Calculated properties

Calculations on atomic F adsorbed on Si0.5Ge0.5(100)-(2×1), with one H on each dimer atom (coverage 0.82 per nm²) with ωB97M-V//r²SCAN+rVV10 (remark: not checked against measurements; one random arrangement of the alloy; a bond of the surface opens) yield an adsorbate binding energy E<sub>b</sub> (more negative = stronger binding) of -3.88 eV and an adsorption energy referenced to half a gas-phase F<sub>2</sub> molecule of -3.06 eV. Calculations on Ta(NMe2)5 adsorbed on bare Ir(111) (coverage 0.98 per nm², intact) with rev-vdW-DF2 (remark: the same calculation in r2SCAN+rVV10 missed its lab check; partly dissociated, with a bond stretched by over 18%) yield an adsorbate binding energy E<sub>b</sub> (more negative = stronger binding) of -1.45 eV. Calculations on hexafluoroacetylacetone (enol) adsorbed on fluorinated monoclinic HfO2(-111), with 18.3 F per nm² (0.76 intact molecules per nm²) with r²SCAN+rVV10 (remark: not checked against measurements; the surface is metastable, as it has a lower form; a bond of the surface opens) yield an adsorbate binding energy E<sub>b</sub> (more negative = stronger binding) of -0.98 eV. Calculations on SiH2(NHtBu)2 adsorbed on Ge(100)-(2×1), with one Cl on each dimer atom (0.39 intact molecules per nm²) with ωB97M-V//r²SCAN+rVV10 (remark: not checked against measurements) yield an adsorbate binding energy E<sub>b</sub> (more negative = stronger binding) of -0.54 eV. Calculations on TiCl<sub>4</sub> adsorbed on the clean m-ZrO<sub>2</sub>(-111) surface (0.75 intact molecules per nm²) with r²SCAN+rVV10 (remark: not checked against measurements) yield an adsorbate binding energy E<sub>b</sub> (more negative = stronger binding) of -3.05 eV. With vdW-DF2, we obtain for RuO<sub>4</sub> on unpassivated TiN(100) (0.86 intact molecules per nm²) (remark: the same calculation in r2SCAN+rVV10 missed its lab check; partly dissociated, with a bond stretched by over 18%) an adsorbate binding energy E<sub>b</sub> (more negative = stronger binding) of -8.00 eV. Calculations on Ti(NEt2)4 adsorbed on hydroxylated α-Al2O3(0001), with 15.3 bridging OH per nm² (0.73 intact molecules per nm²) with RPBE-D3//r²SCAN+rVV10 (remark: not checked against measurements) yield an adsorbate binding energy E<sub>b</sub> (more negative = stronger binding) of -1.32 eV. With vdW-DF2, we obtain for MeSO3H adsorbed on Ru(0001), with a full layer of H in fcc hollows (coverage 0.99 per nm², intact) (remark: not checked against measurements) an adsorbate binding energy E<sub>b</sub> (more negative = stronger binding) of -0.35 eV. With RPBE-D3//r²SCAN+rVV10, we obtain for AlMe2(OiPr) adsorbed on Si(100)-(2×1), with one Cl on each dimer atom (0.85 intact molecules per nm²) (remark: not checked against measurements; counts from the monomer, though the vapour can be largely dimers; at best metastable, as a reacted form is lower in r2SCAN+rVV10) an adsorbate binding energy E<sub>b</sub> (more negative = stronger binding) of -0.41 eV. With rev-vdW-DF2, we obtain for Ta(110) with adsorbed SiH<sub>3</sub>(NiPr<sub>2</sub>) and no other surface species or termination layer (0.81 intact molecules per nm²) (remark: the same calculation in r2SCAN+rVV10 missed its lab check; at best metastable, as a reacted form is lower in r2SCAN+rVV10) an adsorbate binding energy E<sub>b</sub> (more negative = stronger binding) of -2.45 eV. With r²SCAN+rVV10//rev-vdW-DF2, we obtain for HI adsorbed on the F-precovered Al-terminated θ-CuAl<sub>2</sub>(001) surface (10.9 F atoms/nm²) (slab cell with a surface area of 1.46 nm²) (remark: the same calculation in rev-vdW-DF2 missed its lab check on clean surfaces; the surface itself rearranges; the layer rearranges into a lower form than its reference; the search may have missed a lower arrangement of the layer; may include a further rebuilding of the surface) an adsorption energy ΔE<sub>ads</sub> (exothermic negative) of -0.03 eV. Calculations on SiMe3(OMe) adsorbed on amorphous Si2N2O with 1.7 NH2, 3.4 OH and 3.4 NH per nm² (0.85 intact molecules per nm²) with rev-vdW-DF2//r²SCAN+rVV10 (remark: not checked against measurements; one small patch, and a learned potential made the glass; the surface is metastable, as it has a lower form) yield an adsorbate binding energy E<sub>b</sub> (more negative = stronger binding) of -0.73 eV. Calculations on MeOH adsorbed on bare Cu2O(111) (coverage 0.81 per nm², intact) with RPBE-D3//r²SCAN+rVV10 yield an adsorbate binding energy E<sub>b</sub> (more negative = stronger binding) of -1.09 eV. With rev-vdW-DF2, we obtain for COS adsorbed on bare RuAl(110) (coverage 1.00 per nm², intact) (remark: the same calculation in r2SCAN+rVV10 missed its lab check; at best metastable, as a reacted form is lower in r2SCAN+rVV10) an adsorbate binding energy E<sub>b</sub> (more negative = stronger binding) of -1.77 eV. With vdW-DF2, we obtain for pyrrole adsorbed on Mo(110), with half a layer of O in threefold hollows (2×1) (0.89 intact molecules per nm²) (remark: not checked against measurements) an adsorbate binding energy E<sub>b</sub> (more negative = stronger binding) of -0.70 eV. With rev-vdW-DF2//r²SCAN+rVV10, we obtain for HF adsorbed on α-cristobalite SiO2(101) with 4.9 F per nm² (coverage 0.61 per nm², intact) (remark: not checked against measurements) an adsorbate binding energy E<sub>b</sub> (more negative = stronger binding) of -0.19 eV. Calculations on BCl<sub>3</sub> on the fully Si–H terminated 4H-SiC(0001) surface (1.02 intact molecules per nm²) with RPBE-D3//r²SCAN+rVV10 (remark: not checked against measurements) yield an adsorbate binding energy E<sub>b</sub> (more negative = stronger binding) of -0.27 eV. Calculations on acetic acid adsorbed on fluorinated anatase TiO2(101), with 5.2 terminal F and 5.2 bridging F per nm² (coverage 0.86 per nm², intact) with HSE06-D3//r²SCAN+rVV10 (remark: not checked against measurements) yield an adsorbate binding energy E<sub>b</sub> (more negative = stronger binding) of -0.57 eV. Calculations on SiH2Cl2 adsorbed on AlN(0001), with NH2 on three in four of the top Al atoms and NH3 on the rest (coverage 1.00 per nm², intact) with ωB97M-V//r²SCAN+rVV10 (remark: not checked against measurements; the slab has an unscreened polarization field) yield an adsorbate binding energy E<sub>b</sub> (more negative = stronger binding) of -0.41 eV. Calculations on SiPh(OMe)3 adsorbed on amorphous Si3N4 with 4.3 NH2 and 4.3 NH per nm² (0.43 intact molecules per nm²) with RPBE-D3//r²SCAN+rVV10 (remark: not checked against measurements; one small patch, and a learned potential made the glass; the surface is metastable, as it has a lower form) yield an adsorbate binding energy E<sub>b</sub> (more negative = stronger binding) of -1.08 eV. With r²SCAN+rVV10//rev-vdW-DF2, we obtain for HCHO on Si-terminated Mo<sub>3</sub>Si(110) (remark: the same calculation in rev-vdW-DF2 missed its lab check) an adsorption energy ΔE<sub>ads</sub> (exothermic negative) of -1.38 eV and a formation energy taking CH<sub>4</sub>(g), H<sub>2</sub>O(g) and H<sub>2</sub>(g) as reference states of 1.23 eV. Calculations on an HEtCp molecule adsorbed on the (111) surface of rhodium (EtCpH: 1-ethylcyclopentadiene) with optB88-vdW//rev-vdW-DF2 (remark: the same calculation in rev-vdW-DF2 missed its lab check) yield an adsorption energy ΔE<sub>ads</sub> (exothermic negative) of -2.36 eV and an energy of formation from CH<sub>4</sub>(g) and H<sub>2</sub>(g) of 4.72 eV. With optB88-vdW//rev-vdW-DF2, we obtain for c-C(O)CH<sub>2</sub>CHCHCHCHCHCH/Cu(111) (remark: the same calculation in rev-vdW-DF2 missed its lab check) an adsorption energy ΔE<sub>ads</sub> (exothermic negative) of -1.12 eV and a formation energy taking H<sub>2</sub>O(g), CH<sub>4</sub>(g) and H<sub>2</sub>(g) as reference states of 9.24 eV. With rev-vdW-DF2, we obtain for Ru(EtCp)2 adsorbed on bare NiSi(010), in the setting Pnma, whose b is the shortest axis (0.44 intact molecules per nm²) (remark: not checked against measurements; the thin slab distorts; the surface is metastable, as it has a lower form) an adsorbate binding energy E<sub>b</sub> (more negative = stronger binding) of -1.02 eV. With r²SCAN+rVV10, we obtain for HNMe2 adsorbed on hydroxylated rutile SnO2(110), with 4.7 terminal OH and 4.7 bridging OH per nm² (coverage 0.78 per nm², intact) (remark: not checked against measurements; depends on the slab's thickness) an adsorbate binding energy E<sub>b</sub> (more negative = stronger binding) of -0.71 eV. Calculations on adsorption structure of NH<sub>2</sub> on bare, non-hydroxylated β-Mo<sub>2</sub>N(001) (0.69 intact molecules per nm²) with r²SCAN+rVV10 (remark: this method missed its lab check; the surface is metastable, as it has a lower form) yield an adsorbate binding energy E<sub>b</sub> (more negative = stronger binding) of -3.49 eV. With RPBE-D3//r²SCAN+rVV10, we obtain for NH<sub>2</sub> on freestanding 1L-MoS<sub>2</sub> (0.72 intact molecules per nm²) (remark: not checked against measurements) an adsorbate binding energy E<sub>b</sub> (more negative = stronger binding) of -0.19 eV. With r²SCAN+rVV10, we obtain for H<sub>2</sub>S on unpassivated IrO<sub>2</sub>(110) (0.83 intact molecules per nm²) (remark: this method missed its lab check; the thin slab distorts; at best metastable, as a reacted form is lower in r2SCAN+rVV10) an adsorbate binding energy E<sub>b</sub> (more negative = stronger binding) of -2.16 eV. Calculations on In(NMe2)3 adsorbed on bare amorphous InGaZnO4 (0.86 intact molecules per nm²) with ωB97M-V//r²SCAN+rVV10 (remark: not checked against measurements; one small patch, and a learned potential made the glass; counts from the monomer, though the vapour can be largely dimers) yield an adsorbate binding energy E<sub>b</sub> (more negative = stronger binding) of -4.73 eV. Calculations on CoCp(CO)2 adsorbed on fluorinated β-Ga2O3(010), with 2.9 terminal F and 8.7 bridging F per nm² (0.73 intact molecules per nm²) with HSE06-D3//r²SCAN+rVV10 (remark: not checked against measurements; the surface is metastable, as it has a lower form; a bond of the surface opens) yield an adsorbate binding energy E<sub>b</sub> (more negative = stronger binding) of -1.67 eV. With RPBE//rev-vdW-DF2, we obtain for TiF<sub>4</sub>/C54-TiSi<sub>2</sub>(111) (Si-terminated, Si precoverage 8.8 nm⁻²) (slab cell with a surface area of 1.36 nm²) (remark: the same calculation in rev-vdW-DF2 missed its lab check on clean surfaces) an adsorption energy ΔE<sub>ads</sub> (exothermic negative) of 0.14 eV and a change in adsorption energy relative to the clean surface (positive = weaker binding) of 0.04 eV. Calculations on Co(0001) with adsorbed PH<sub>3</sub> with rev-vdW-DF2 (remark: this method missed its lab check; some starts fell apart, so it may be short-lived) yield an adsorption energy ΔE<sub>ads</sub> (exothermic negative) of -1.33 eV.